First-principles data

PbSiC2(11-20) (space group P3m1, No. 156), 3.4-Å-thick slab
functional: PBE
ionisation energy: 4.92 eV

WSiC2 (space group P3m1, No. 156), neutral point defect V_Si (site 1 of 2), pure-element reservoirs, 32-atom supercell
functional: PBEsol
formation energy E_f: 6.01 eV